formula, space group, system, functional, remark, result
MgCu2-type HfMo2, -, -, DFT (PBEsol), -, density of states within about 0.4 eV of the Fermi energy 0.578 states/eV per atom
YAu, "P21/m, no. 11", -, DFT (PBEsol), -, calculated energy gap 0.00 eV
Ni4Zn(10-11) slab, "R-3m, no. 166", 6.5 Å film, HISS, -, calculated energy gap 0.00 eV
Zn2Ge2PAs3, "C2, no. 5", "Bi incorporated on the Ge sublattice (BiGe), 1 in 8", hybrid DFT (HSE06), -, calculated largest energy gap near the Fermi level 0.293 eV; calculated HOMO-LUMO gap 0.000 eV
Ru3Co2RhAl6, "Cmmm, no. 65", -, AM05, -, volume 12.6 A^3/atom
Sr2MgPd4Si3, "P-4m2, no. 115", "Ge incorporated on the Si sublattice (GeSi) (4-fold site), 1 in 12", optB88-vdW, doubtful: it includes the strain energy of another functional's geometry, substitutional energy -0.17 eV
Ag2Cr2SiS6, "C2/m, no. 12", -, PET-OMat-S (machine-learned potential), not the ground state, GH 19.86 GPa; E_Hill 53.16 GPa; Poisson's ratio (Voigt–Reuss–Hill average) 0.338; longitudinal sound speed in the polycrystalline material 4.538 km s⁻¹; transverse wave speed cT in a polycrystalline solid 2.245 km s⁻¹; Debye temperature from elastic wave velocities 273.3 K
IrPdZnSn, "I-4m2, no. 119", "neutral Zn-on-Ir antisite (ZnIr), 32-atom cell, from the pure elements", DFT (r2SCAN), -, formation enthalpy 1.22 eV
HfTi2NbN4, Cmmm, "B substituting for N (next to 2 Hf, 2 Nb and 2 Ti), 1 in 16", DFT (r2SCAN), -, density of states within about 0.4 eV of the Fermi energy 0.391 states/eV per atom
MgHfPt2Bi2(110) slab, "I-42d, no. 122", 6.8 Å film, DFT (PBEsol), -, surface energy 1.16 J/m²
SnSi3C2Ge2(11-20) slab, "P3m1, no. 156", 3.6 Å film, DFT (PBEsol), -, surface energy 0.75 J/m²
Tl2ZnSnS4, "C2, no. 5", -, DFT (r2SCAN), -, harmonic mean of the directional hole effective masses 0.680 mₑ